DFT results

## sublimation 1/2 Hf2(C7H17N2O)2(OEt)6(s) → HfC13H32N2O4(g) (C7H17N2O has SMILES CN(C)CC([O-])CN(C)C), hypothetical molecular crystal built by substitution in the Ti analogue's structure, P-1, 2 f.u. in the primitive cell, crystallographic disorder replaced by an ordered arrangement
PBE0-D4//rev-vdW-DF2 results
remark: the same calculation in rev-vdW-DF2 missed its lab check on differences between like compounds
vibrationless sublimation energy Δ_subE at 0 K: 159.5 kJ mol⁻¹
sublimation enthalpy at 298 K from the static energy with a −2RT correction: 154.5 kJ mol⁻¹

## solid Cu(tmeda)(C6F12O3) (C6F12O3 has SMILES [O-]C(OC([O-])(C(F)(F)F)C(F)(F)F)(C(F)(F)F)C(F)(F)F), molecular crystal, space group P1, 2 formula units per primitive cell
rev-vdW-DF2 results
remark: this method missed its lab check on differences between like compounds; this functional's sublimation energies depend on the pseudopotentials
vibrationless sublimation energy Δ_subE at 0 K: 146.9 kJ mol⁻¹
sublimation enthalpy at 298 K from the static energy with a −2RT correction: 142.0 kJ mol⁻¹
cohesive energy of the crystal relative to unrelaxed molecules: 153.3 kJ mol⁻¹
negative of the intramolecular strain energy in the crystal: -6.4 kJ mol⁻¹

## solid phase of Se2Cl2, P21/c phase, molecular solid, 4 formula units in each primitive cell
rev-vdW-DF2 results
remark: this method missed its lab check on differences between like compounds; the crystal's bond lengths may be wrong, to judge by measurements; this functional's sublimation energies depend on the pseudopotentials
vibrationless sublimation energy Δ_subE at 0 K: 76.4 kJ mol⁻¹
enthalpy change on sublimation at 298 K: 71.6 kJ mol⁻¹
cohesive energy of the crystal relative to unrelaxed molecules: 83.0 kJ mol⁻¹
negative of the intramolecular strain energy in the crystal: -6.6 kJ mol⁻¹

## solid Y(C13H28N3)3 (C13H28N3 has SMILES CC(C)N=C([N-]C(C)C)N(C(C)C)C(C)C), molecular crystal, space group P21/c, 4 formula units per primitive cell, hypothetical packing copied from the Ce analogue
PBE0-D4//rev-vdW-DF2 results
remark: the same calculation in rev-vdW-DF2 missed its lab check on differences between like compounds
vibrationless sublimation energy Δ_subE at 0 K: 141.3 kJ mol⁻¹
sublimation enthalpy at 298 K from the static energy with a −2RT correction: 136.3 kJ mol⁻¹
dispersion component (D4) of the static energy of sublimation: 179.7 kJ mol⁻¹

## solid Co(C15H23Si2)2 (C15H23Si2 has SMILES C[Si](C)(C)c1cc([Si](C)(C)C)[c-]2ccccc12), molecular crystal, space group P21/c, 4 formula units per primitive cell
r2SCAN-D4//rev-vdW-DF2 results
remark: the same calculation in rev-vdW-DF2 missed its lab check on differences between like compounds
vibrationless sublimation energy Δ_subE at 0 K: 142.2 kJ mol⁻¹
sublimation enthalpy at 298 K from the static energy with a −2RT correction: 137.3 kJ mol⁻¹
dispersion component (D4) of the static energy of sublimation: 106.7 kJ mol⁻¹

## solid Fe(C11H16BO2)(C5H5) (C11H16BO2 has SMILES CC1(C)OB([c-]2cccc2)OC1(C)C), molecular crystal, space group P21/c, 4 formula units per primitive cell
r2SCAN-D4//rev-vdW-DF2 results
remark: the same calculation in rev-vdW-DF2 missed its lab check on differences between like compounds
vibrationless sublimation energy Δ_subE at 0 K: 109.5 kJ mol⁻¹
sublimation enthalpy at 298 K from the static energy with a −2RT correction: 104.5 kJ mol⁻¹
dispersion component (D4) of the static energy of sublimation: 70.9 kJ mol⁻¹

## solid Bi(O2CCF3)3, molecules joined by long bonds, space group P21/c, 4 formula units per primitive cell
rev-vdW-DF2 results
remark: this method missed its lab check on differences between like compounds; this functional's sublimation energies depend on the pseudopotentials
vibrationless sublimation energy Δ_subE at 0 K: 155.8 kJ mol⁻¹
enthalpy change on sublimation at 298 K: 150.2 kJ mol⁻¹
cohesive energy of the crystal relative to unrelaxed molecules: 321.7 kJ mol⁻¹
negative of the intramolecular strain energy in the crystal: -166.0 kJ mol⁻¹

## solid Cr(C7H5N)2 (C7H5N has SMILES N#Cc1ccccc1), P21/c phase, molecular solid, 4 formula units in each primitive cell
rev-vdW-DF2 results
remark: this method missed its lab check on differences between like compounds; this functional's sublimation energies depend on the pseudopotentials
vibrationless sublimation energy Δ_subE at 0 K: 129.2 kJ mol⁻¹
enthalpy change on sublimation at 298 K: 123.5 kJ mol⁻¹
cohesive energy of the crystal relative to unrelaxed molecules: 145.2 kJ mol⁻¹
negative of the intramolecular strain energy in the crystal: -16.0 kJ mol⁻¹

## sublimation of Ni2(C8H20O4Sb)4, molecular solid, P-1, 1 f.u. per primitive cell
PBE0-D4//rev-vdW-DF2 results
remark: the same calculation in rev-vdW-DF2 missed its lab check on differences between like compounds
vibrationless sublimation energy Δ_subE at 0 K: 221.5 kJ mol⁻¹
sublimation enthalpy at 298 K from the static energy with a −2RT correction: 216.5 kJ mol⁻¹
dispersion component (D4) of the static energy of sublimation: 252.0 kJ mol⁻¹

## solid Sm(hfac)3(C3H4N2)2 (C3H4N2 has SMILES c1cn[nH]c1), molecular crystal, space group P21/c, 4 formula units per primitive cell
rev-vdW-DF2 results
remark: this method missed its lab check on differences between like compounds; this functional's sublimation energies depend on the pseudopotentials
vibrationless sublimation energy Δ_subE at 0 K: 148.2 kJ mol⁻¹
sublimation enthalpy at 298 K from the static energy with a −2RT correction: 143.2 kJ mol⁻¹
cohesive energy of the crystal relative to unrelaxed molecules: 165.4 kJ mol⁻¹
negative of the intramolecular strain energy in the crystal: -17.2 kJ mol⁻¹

## solid Sr(C13H23)2(thf) (C13H23 has SMILES C=C(C=C([CH2-])C(C)(C)C)C(C)(C)C), P-1 phase, molecular solid, 4 formula units in each primitive cell
PBE0-D4//rev-vdW-DF2 results
remark: the same calculation in rev-vdW-DF2 missed its lab check on differences between like compounds
vibrationless sublimation energy Δ_subE at 0 K: 136.8 kJ mol⁻¹
sublimation enthalpy at 298 K from the static energy with a −2RT correction: 131.8 kJ mol⁻¹
dispersion component (D4) of the static energy of sublimation: 155.4 kJ mol⁻¹

## sublimation 1/2 Mg2(C8H17N2)4(s) → MgC16H34N4(g) (C8H17N2 has SMILES CC[N-]C(C)=NC(C)(C)C), molecular crystal, SG P21/c, 4 f.u./primitive cell, disordered structure treated as ordered
r2SCAN-D4//rev-vdW-DF2 results
remark: the same calculation in rev-vdW-DF2 missed its lab check on differences between like compounds
vibrationless sublimation energy Δ_subE at 0 K: 132.6 kJ mol⁻¹
sublimation enthalpy at 298 K from the static energy with a −2RT correction: 127.7 kJ mol⁻¹

## sublimation 1/2 Ga2(C2H6NO)2(Et)4(s) → GaC6H16NO(g) (C2H6NO has SMILES NCC[O-]), molecular crystal, space group P21/c, Z = 2 in the primitive cell, hypothetical structure based on the Al analogue
r2SCAN+rVV10//rev-vdW-DF2 results
remark: the same calculation in rev-vdW-DF2 missed its lab check on differences between like compounds; the molecule's bonding changes as it leaves the crystal
vibrationless sublimation energy Δ_subE at 0 K: 124.1 kJ mol⁻¹
enthalpy change on sublimation at 298 K: 119.9 kJ mol⁻¹

## solid Ba(diglyme)2(C2H12B2N)2 (C2H12B2N has SMILES [BH3-][N+]([BH3-])(C)C), molecular crystal, space group P21/c, 4 formula units per primitive cell
r2SCAN+rVV10//rev-vdW-DF2 results
remark: the same calculation in rev-vdW-DF2 missed its lab check on differences between like compounds
vibrationless sublimation energy Δ_subE at 0 K: 187.6 kJ mol⁻¹
sublimation enthalpy at 298 K from the static energy with a −2RT correction: 182.6 kJ mol⁻¹

## solid Ca(C11H14F6NO3)2 (C11H14F6NO3 has SMILES CCOCCOCCN=C(C=C([O-])C(F)(F)F)C(F)(F)F), P21 molecular solid, Z(prim) = 4, packing assumed isostructural with the Ba analogue (hypothetical)
rev-vdW-DF2 results
remark: this method missed its lab check on differences between like compounds; this functional's sublimation energies depend on the pseudopotentials
vibrationless sublimation energy Δ_subE at 0 K: 138.3 kJ mol⁻¹
sublimation enthalpy at 298 K from the static energy with a −2RT correction: 133.4 kJ mol⁻¹
cohesive energy of the crystal relative to unrelaxed molecules: 189.3 kJ mol⁻¹
negative of the intramolecular strain energy in the crystal: -51.0 kJ mol⁻¹

## sublimation Hf2(thd)2(OiPr)6(s) → Hf2(thd)2(OiPr)6(g), molecular crystal, space group P-1, 1 formula unit per primitive cell, disorder removed by choosing one ordered configuration
rev-vdW-DF2 results
remark: this method missed its lab check on differences between like compounds; this functional's sublimation energies depend on the pseudopotentials
vibrationless sublimation energy Δ_subE at 0 K: 198.4 kJ mol⁻¹
enthalpy change on sublimation at 298 K: 196.7 kJ mol⁻¹
cohesive energy of the crystal relative to unrelaxed molecules: 209.0 kJ mol⁻¹
negative of the intramolecular strain energy in the crystal: -10.7 kJ mol⁻¹

## solid Mn(tmeda)(C4H14NSi2)2 (C4H14NSi2 has SMILES C[SiH](C)[N-][SiH](C)C), molecular crystal, space group P21/c, 4 formula units per primitive cell
r2SCAN-D4//rev-vdW-DF2 results
remark: the same calculation in rev-vdW-DF2 missed its lab check on differences between like compounds
vibrationless sublimation energy Δ_subE at 0 K: 130.2 kJ mol⁻¹
sublimation enthalpy at 298 K from the static energy with a −2RT correction: 125.3 kJ mol⁻¹
dispersion component (D4) of the static energy of sublimation: 85.7 kJ mol⁻¹

## sublimation of HgI2, structure: layered, space group: I41/amd, formula units per primitive cell: 8
r2SCAN-D4//rev-vdW-DF2 results
remark: the same calculation in rev-vdW-DF2 missed its lab check on differences between like compounds
vibrationless sublimation energy Δ_subE at 0 K: 76.0 kJ mol⁻¹
enthalpy change on sublimation at 298 K: 72.4 kJ mol⁻¹
dispersion component (D4) of the static energy of sublimation: 30.2 kJ mol⁻¹

## solid MnSn(C12H26N2)(C5H5)(CO)2 (C12H26N2 has SMILES CC([N-]C(C)(C)C)C(C)[N-]C(C)(C)C), molecular crystal, SG P21/c, 4 f.u./primitive cell, disordered structure treated as ordered
rev-vdW-DF2 results
remark: this method missed its lab check on differences between like compounds; this functional's sublimation energies depend on the pseudopotentials
vibrationless sublimation energy Δ_subE at 0 K: 143.8 kJ mol⁻¹
sublimation enthalpy at 298 K from the static energy with a −2RT correction: 138.9 kJ mol⁻¹
cohesive energy of the crystal relative to unrelaxed molecules: 151.0 kJ mol⁻¹
negative of the intramolecular strain energy in the crystal: -7.2 kJ mol⁻¹

## sublimation of 1/4 mol of solid Cu4(O2CCF3)4 to give 1 mol of gaseous CuC2F3O2, molecular crystal, SG P21/c, 4 f.u./primitive cell, disordered structure treated as ordered
PBE0-D4//rev-vdW-DF2 results
remark: the same calculation in rev-vdW-DF2 missed its lab check on differences between like compounds
vibrationless sublimation energy Δ_subE at 0 K: 243.6 kJ mol⁻¹
sublimation enthalpy at 298 K from the static energy with a −2RT correction: 238.6 kJ mol⁻¹

## solid Cr(C5H7O3)3 (C5H7O3 has SMILES COC(=O)C=C(C)[O-]), molecular crystal, space group P-1, Z = 2 in the primitive cell, hypothetical structure based on the Al analogue
rev-vdW-DF2 results
remark: this method missed its lab check on differences between like compounds; this functional's sublimation energies depend on the pseudopotentials
vibrationless sublimation energy Δ_subE at 0 K: 143.5 kJ mol⁻¹
enthalpy change on sublimation at 298 K: 138.4 kJ mol⁻¹
cohesive energy of the crystal relative to unrelaxed molecules: 151.3 kJ mol⁻¹
negative of the intramolecular strain energy in the crystal: -7.8 kJ mol⁻¹

## sublimation 1/2 Al2(C12H26N2O2)2(Me)2(s) → AlC13H29N2O2(g) (C12H26N2O2 has SMILES CN(C)CCN(CC(C)(C)[O-])CC(C)(C)[O-]), P21/c phase, molecular solid, 2 formula units in each primitive cell
r2SCAN-D4//rev-vdW-DF2 results
remark: the same calculation in rev-vdW-DF2 missed its lab check on differences between like compounds
vibrationless sublimation energy Δ_subE at 0 K: 151.3 kJ mol⁻¹
sublimation enthalpy at 298 K from the static energy with a −2RT correction: 146.3 kJ mol⁻¹

## solid Ti(C17H29)(C7H7) (C17H29 has SMILES CC(C)(C)c1cc(C(C)(C)C)[c-](C(C)(C)C)c1, C7H7 has SMILES C1=CC=C[CH-]C=C1), molecular crystal, space group P21/c, Z = 4 in the primitive cell, hypothetical structure based on the Zr analogue
r2SCAN+rVV10//rev-vdW-DF2 results
remark: the same calculation in rev-vdW-DF2 missed its lab check on differences between like compounds
vibrationless sublimation energy Δ_subE at 0 K: 130.7 kJ mol⁻¹
sublimation enthalpy at 298 K from the static energy with a −2RT correction: 125.7 kJ mol⁻¹

## solid Mn(C4H11NO)(acac)2 (C4H11NO has SMILES CN(C)CCO), P-1 phase, molecular solid, 2 formula units in each primitive cell
PBE0-D4//rev-vdW-DF2 results
remark: the same calculation in rev-vdW-DF2 missed its lab check on differences between like compounds
vibrationless sublimation energy Δ_subE at 0 K: 142.5 kJ mol⁻¹
enthalpy change on sublimation at 298 K: 138.8 kJ mol⁻¹
dispersion component (D4) of the static energy of sublimation: 120.1 kJ mol⁻¹